First-principles data

We ran rev-vdW-DF2 on 2L MoS2 (3R, AbA/BcB) (stacking read from the bottom up, capitals denote anions, electrostatically doped in a symmetric double-gate geometry, carrier temperature 300 K, ions clamped) (remark: not checked against measurements) and found that its fractional carrier population of layer 1 from the bottom at a p-type doping of 3×10¹³ cm⁻² is 0.47, its fractional carrier population of layer 2 from the bottom at a p-type doping of 3×10¹³ cm⁻² is 0.53, its fractional carrier population of layer 1 from the bottom at a p-type doping of 1×10¹³ cm⁻² is 0.47, its fractional carrier population of layer 2 from the bottom at a p-type doping of 1×10¹³ cm⁻² is 0.53, its fractional carrier population of layer 1 from the bottom at a p-type doping of 0.3×10¹³ cm⁻² is 0.46 and its fractional carrier population of layer 2 from the bottom at a p-type doping of 0.3×10¹³ cm⁻² is 0.54. When 2L WSe2 (3R, AbA/BcB) (stacking read from the bottom up, capitals denote anions, electrostatically doped in a symmetric double-gate geometry, carrier temperature 300 K, ions clamped) is calculated with DFT-LDA (remark: not checked against measurements), the fractional carrier population of layer 1 from the bottom at a p-type doping of 3×10¹³ cm⁻² is 0.46, the fractional carrier population of layer 2 from the bottom at a p-type doping of 3×10¹³ cm⁻² is 0.54, the fractional carrier population of layer 1 from the bottom at a p-type doping of 1×10¹³ cm⁻² is 0.46, the fractional carrier population of layer 2 from the bottom at a p-type doping of 1×10¹³ cm⁻² is 0.54, the fractional carrier population of layer 1 from the bottom at a p-type doping of 0.3×10¹³ cm⁻² is 0.46 and the fractional carrier population of layer 2 from the bottom at a p-type doping of 0.3×10¹³ cm⁻² is 0.54. We ran rev-vdW-DF2 with spin-orbit coupling on an AbA CaC-stacked parallel heterobilayer of WS2 atop MoS2 (registry given bottom first, anions in caps, strained to a shared lattice constant a, symmetric dual-gate FET doping, electronic T = 300 K, frozen ions) (remark: not checked against measurements) and found that its fractional carrier population of layer 1 from the bottom at a p-type doping of 3×10¹³ cm⁻² is 0.46, its fractional carrier population of layer 2 from the bottom at a p-type doping of 3×10¹³ cm⁻² is 0.54, its fractional carrier population of layer 1 from the bottom at a p-type doping of 1×10¹³ cm⁻² is 0.46, its fractional carrier population of layer 2 from the bottom at a p-type doping of 1×10¹³ cm⁻² is 0.54, its fractional carrier population of layer 1 from the bottom at a p-type doping of 0.3×10¹³ cm⁻² is 0.45 and its fractional carrier population of layer 2 from the bottom at a p-type doping of 0.3×10¹³ cm⁻² is 0.55. When a 3-layer stack of BN in Ab Bc Ca stacking (stacking read from the bottom up, capitals denote anions, electrostatically doped in a symmetric double-gate geometry, carrier temperature 300 K, ions clamped) is calculated with rev-vdW-DF2 (remark: not checked against measurements), the fractional carrier population of layer 1 from the bottom at a p-type doping of 3×10¹³ cm⁻² is 0.60, the fractional carrier population of layer 2 from the bottom at a p-type doping of 3×10¹³ cm⁻² is 0.18, the fractional carrier population of layer 3 from the bottom at a p-type doping of 3×10¹³ cm⁻² is 0.22, the fractional carrier population of layer 1 from the bottom at a p-type doping of 1×10¹³ cm⁻² is 0.80, the fractional carrier population of layer 2 from the bottom at a p-type doping of 1×10¹³ cm⁻² is 0.16 and the fractional carrier population of layer 3 from the bottom at a p-type doping of 1×10¹³ cm⁻² is 0.04. When an AcBbA BcCaB-stacked α-In2Se3 bilayer with the fourfold-coordinated sides facing inward (stacking read from the bottom up, capitals denote anions, electrostatically doped in a symmetric double-gate geometry, carrier temperature 300 K, ions clamped) is calculated with rev-vdW-DF2 with spin-orbit coupling (remark: not checked against measurements), the fractional carrier population of layer 1 from the bottom at a p-type doping of 3×10¹³ cm⁻² is 0.49, the fractional carrier population of layer 2 from the bottom at a p-type doping of 3×10¹³ cm⁻² is 0.51, the fractional carrier population of layer 1 from the bottom at a p-type doping of 1×10¹³ cm⁻² is 0.47, the fractional carrier population of layer 2 from the bottom at a p-type doping of 1×10¹³ cm⁻² is 0.53, the fractional carrier population of layer 1 from the bottom at a p-type doping of 0.3×10¹³ cm⁻² is 0.44 and the fractional carrier population of layer 2 from the bottom at a p-type doping of 0.3×10¹³ cm⁻² is 0.56. When an antiparallel-stacked HfSe2 bilayer in the AbC AcB configuration (stacking read from the bottom up, capitals denote anions, electrostatically doped in a symmetric double-gate geometry, carrier temperature 300 K, ions clamped) is calculated with DFT-LDA (remark: not checked against measurements), the fractional carrier population of layer 1 from the bottom at a p-type doping of 3×10¹³ cm⁻² is 0.60, the fractional carrier population of layer 2 from the bottom at a p-type doping of 3×10¹³ cm⁻² is 0.40, the fractional carrier population of layer 1 from the bottom at a p-type doping of 1×10¹³ cm⁻² is 0.70, the fractional carrier population of layer 2 from the bottom at a p-type doping of 1×10¹³ cm⁻² is 0.30, the fractional carrier population of layer 1 from the bottom at a p-type doping of 0.3×10¹³ cm⁻² is 0.77 and the fractional carrier population of layer 2 from the bottom at a p-type doping of 0.3×10¹³ cm⁻² is 0.23. We ran r²SCAN+rVV10 on a parallel bilayer of MoSi2N4 in AbBcBbA BcCaCcB stacking (sites lettered from the bottom, anions in capitals, doped by two symmetric gates, carriers at 300 K, atoms held fixed) (remark: not checked against measurements) and found that its fractional carrier population of layer 1 from the bottom at a p-type doping of 3×10¹³ cm⁻² is 0.59, its fractional carrier population of layer 2 from the bottom at a p-type doping of 3×10¹³ cm⁻² is 0.41, its fractional carrier population of layer 1 from the bottom at a p-type doping of 1×10¹³ cm⁻² is 0.72, its fractional carrier population of layer 2 from the bottom at a p-type doping of 1×10¹³ cm⁻² is 0.28, its fractional carrier population of layer 1 from the bottom at a p-type doping of 0.3×10¹³ cm⁻² is 0.86 and its fractional carrier population of layer 2 from the bottom at a p-type doping of 0.3×10¹³ cm⁻² is 0.14. When the AbbA BccB stacking configuration of a parallel GaSe bilayer (stacking read from the bottom up, capitals denote anions, electrostatically doped in a symmetric double-gate geometry, carrier temperature 300 K, ions clamped) is calculated with r²SCAN+rVV10 (remark: not checked against measurements), the fractional carrier population of layer 1 from the bottom at a p-type doping of 3×10¹³ cm⁻² is 0.49, the fractional carrier population of layer 2 from the bottom at a p-type doping of 3×10¹³ cm⁻² is 0.51, the fractional carrier population of layer 1 from the bottom at a p-type doping of 1×10¹³ cm⁻² is 0.49, the fractional carrier population of layer 2 from the bottom at a p-type doping of 1×10¹³ cm⁻² is 0.51, the fractional carrier population of layer 1 from the bottom at a p-type doping of 0.3×10¹³ cm⁻² is 0.49 and the fractional carrier population of layer 2 from the bottom at a p-type doping of 0.3×10¹³ cm⁻² is 0.51. When a 3-layer stack of MoSe2 in AbA BcB CaC stacking (sites lettered from the bottom, anions in capitals, doped by two symmetric gates, carriers at 300 K, atoms held fixed) is calculated with DFT-LDA (remark: not checked against measurements), the fractional carrier population of layer 1 from the bottom at a p-type doping of 3×10¹³ cm⁻² is 0.16, the fractional carrier population of layer 2 from the bottom at a p-type doping of 3×10¹³ cm⁻² is 0.55, the fractional carrier population of layer 3 from the bottom at a p-type doping of 3×10¹³ cm⁻² is 0.30, the fractional carrier population of layer 1 from the bottom at a p-type doping of 1×10¹³ cm⁻² is 0.14, the fractional carrier population of layer 2 from the bottom at a p-type doping of 1×10¹³ cm⁻² is 0.57 and the fractional carrier population of layer 3 from the bottom at a p-type doping of 1×10¹³ cm⁻² is 0.30. When the AbbA BccB stacking configuration of a parallel InSe bilayer (stacking read from the bottom up, capitals denote anions, electrostatically doped in a symmetric double-gate geometry, carrier temperature 300 K, ions clamped) is calculated with r²SCAN+rVV10 (remark: not checked against measurements), the fractional carrier population of layer 1 from the bottom at a p-type doping of 3×10¹³ cm⁻² is 0.50, the fractional carrier population of layer 2 from the bottom at a p-type doping of 3×10¹³ cm⁻² is 0.50, the fractional carrier population of layer 1 from the bottom at a p-type doping of 1×10¹³ cm⁻² is 0.50, the fractional carrier population of layer 2 from the bottom at a p-type doping of 1×10¹³ cm⁻² is 0.50, the fractional carrier population of layer 1 from the bottom at a p-type doping of 0.3×10¹³ cm⁻² is 0.50 and the fractional carrier population of layer 2 from the bottom at a p-type doping of 0.3×10¹³ cm⁻² is 0.50. When an antiparallel-stacked ZrSe2 bilayer in the AbC AcB configuration (stacking read from the bottom up, capitals denote anions, electrostatically doped in a symmetric double-gate geometry, carrier temperature 300 K, ions clamped) is calculated with rev-vdW-DF2 with spin-orbit coupling (remark: not checked against measurements), the fractional carrier population of layer 1 from the bottom at a p-type doping of 3×10¹³ cm⁻² is 0.57, the fractional carrier population of layer 2 from the bottom at a p-type doping of 3×10¹³ cm⁻² is 0.43, the fractional carrier population of layer 1 from the bottom at a p-type doping of 1×10¹³ cm⁻² is 0.65, the fractional carrier population of layer 2 from the bottom at a p-type doping of 1×10¹³ cm⁻² is 0.35, the fractional carrier population of layer 1 from the bottom at a p-type doping of 0.3×10¹³ cm⁻² is 0.73 and the fractional carrier population of layer 2 from the bottom at a p-type doping of 0.3×10¹³ cm⁻² is 0.27. When an antiparallel bilayer of SnS2 in AbC AcB stacking (sites lettered from the bottom, anions in capitals, doped by two symmetric gates, carriers at 300 K, atoms held fixed) is calculated with r²SCAN+rVV10 (remark: not checked against measurements), the fractional carrier population of layer 1 from the bottom at a p-type doping of 3×10¹³ cm⁻² is 0.51, the fractional carrier population of layer 2 from the bottom at a p-type doping of 3×10¹³ cm⁻² is 0.49, the fractional carrier population of layer 1 from the bottom at a p-type doping of 1×10¹³ cm⁻² is 0.52, the fractional carrier population of layer 2 from the bottom at a p-type doping of 1×10¹³ cm⁻² is 0.48, the fractional carrier population of layer 1 from the bottom at a p-type doping of 0.3×10¹³ cm⁻² is 0.53 and the fractional carrier population of layer 2 from the bottom at a p-type doping of 0.3×10¹³ cm⁻² is 0.47. We ran r²SCAN+rVV10 on bilayer MoSSe with the Se–Se interface (S–Mo–Se/Se–Mo–S) and AbA BcB stacking (stacking read from the bottom up, capitals denote anions, electrostatically doped in a symmetric double-gate geometry, carrier temperature 300 K, ions clamped) (remark: not checked against measurements) and found that its fractional carrier population of layer 1 from the bottom at a p-type doping of 3×10¹³ cm⁻² is 0.47, its fractional carrier population of layer 2 from the bottom at a p-type doping of 3×10¹³ cm⁻² is 0.53, its fractional carrier population of layer 1 from the bottom at a p-type doping of 1×10¹³ cm⁻² is 0.46, its fractional carrier population of layer 2 from the bottom at a p-type doping of 1×10¹³ cm⁻² is 0.54, its fractional carrier population of layer 1 from the bottom at a p-type doping of 0.3×10¹³ cm⁻² is 0.45 and its fractional carrier population of layer 2 from the bottom at a p-type doping of 0.3×10¹³ cm⁻² is 0.55. We ran rev-vdW-DF2 with spin-orbit coupling on a 3-layer stack of H-MoTe2 in AbA BcB CaC stacking (stacking read from the bottom up, capitals denote anions, electrostatically doped in a symmetric double-gate geometry, carrier temperature 300 K, ions clamped) (remark: not checked against measurements) and found that its fractional carrier population of layer 1 from the bottom at a p-type doping of 3×10¹³ cm⁻² is 0.25, its fractional carrier population of layer 2 from the bottom at a p-type doping of 3×10¹³ cm⁻² is 0.24, its fractional carrier population of layer 3 from the bottom at a p-type doping of 3×10¹³ cm⁻² is 0.51, its fractional carrier population of layer 1 from the bottom at a p-type doping of 1×10¹³ cm⁻² is 0.11, its fractional carrier population of layer 2 from the bottom at a p-type doping of 1×10¹³ cm⁻² is 0.26 and its fractional carrier population of layer 3 from the bottom at a p-type doping of 1×10¹³ cm⁻² is 0.63. We ran r²SCAN+rVV10 on a stack of two α-In2Se3-type In2S3 quintuple layers in the AbBcA BaCcB configuration with their tetrahedrally coordinated sides at the outer surfaces (stacking read from the bottom up, capitals denote anions, electrostatically doped in a symmetric double-gate geometry, carrier temperature 300 K, ions clamped) (remark: not checked against measurements) and found that its fractional carrier population of layer 1 from the bottom at a p-type doping of 3×10¹³ cm⁻² is 0.50, its fractional carrier population of layer 2 from the bottom at a p-type doping of 3×10¹³ cm⁻² is 0.50, its fractional carrier population of layer 1 from the bottom at a p-type doping of 1×10¹³ cm⁻² is 0.50, its fractional carrier population of layer 2 from the bottom at a p-type doping of 1×10¹³ cm⁻² is 0.50, its fractional carrier population of layer 1 from the bottom at a p-type doping of 0.3×10¹³ cm⁻² is 0.50 and its fractional carrier population of layer 2 from the bottom at a p-type doping of 0.3×10¹³ cm⁻² is 0.50. When 1L-MoSe2 on 1L-WSe2 (antiparallel, AbA BaB) (registry given bottom first, anions in caps, strained to a shared lattice constant a, symmetric dual-gate FET doping, electronic T = 300 K, frozen ions) is calculated with rev-vdW-DF2 (remark: not checked against measurements), the fractional carrier population of layer 1 from the bottom at a p-type doping of 3×10¹³ cm⁻² is 0.60, the fractional carrier population of layer 2 from the bottom at a p-type doping of 3×10¹³ cm⁻² is 0.40, the fractional carrier population of layer 1 from the bottom at a p-type doping of 1×10¹³ cm⁻² is 0.61, the fractional carrier population of layer 2 from the bottom at a p-type doping of 1×10¹³ cm⁻² is 0.39, the fractional carrier population of layer 1 from the bottom at a p-type doping of 0.3×10¹³ cm⁻² is 0.61 and the fractional carrier population of layer 2 from the bottom at a p-type doping of 0.3×10¹³ cm⁻² is 0.39. When an antiparallel bilayer of SnSe2 in AbC AcB stacking (sites lettered from the bottom, anions in capitals, doped by two symmetric gates, carriers at 300 K, atoms held fixed) is calculated with rev-vdW-DF2 (remark: not checked against measurements), the fractional carrier population of layer 1 from the bottom at a p-type doping of 3×10¹³ cm⁻² is 0.56, the fractional carrier population of layer 2 from the bottom at a p-type doping of 3×10¹³ cm⁻² is 0.44, the fractional carrier population of layer 1 from the bottom at a p-type doping of 1×10¹³ cm⁻² is 0.59, the fractional carrier population of layer 2 from the bottom at a p-type doping of 1×10¹³ cm⁻² is 0.41, the fractional carrier population of layer 1 from the bottom at a p-type doping of 0.3×10¹³ cm⁻² is 0.61 and the fractional carrier population of layer 2 from the bottom at a p-type doping of 0.3×10¹³ cm⁻² is 0.39. When 4-layer WS2 with AbA BcB CaC AbA stacking (stacking read from the bottom up, capitals denote anions, electrostatically doped in a symmetric double-gate geometry, carrier temperature 300 K, ions clamped) is calculated with r²SCAN+rVV10 (remark: not checked against measurements), the fractional carrier population of layer 1 from the bottom at a p-type doping of 3×10¹³ cm⁻² is 0.13, the fractional carrier population of layer 2 from the bottom at a p-type doping of 3×10¹³ cm⁻² is 0.28, the fractional carrier population of layer 3 from the bottom at a p-type doping of 3×10¹³ cm⁻² is 0.35, the fractional carrier population of layer 4 from the bottom at a p-type doping of 3×10¹³ cm⁻² is 0.23, the fractional carrier population of layer 1 from the bottom at a p-type doping of 1×10¹³ cm⁻² is 0.07 and the fractional carrier population of layer 2 from the bottom at a p-type doping of 1×10¹³ cm⁻² is 0.30.